formula, symmetry, case, functional, result
BiSc3(BO3)4, R32, -, G0W0 with spin-orbit coupling, calculated band-gap energy 5.16 eV
scandium silver oxide (Sc3AgO), #140, (100) surface plane, r2SCAN+rVV10, surface energy per unit area 1.82 J/m²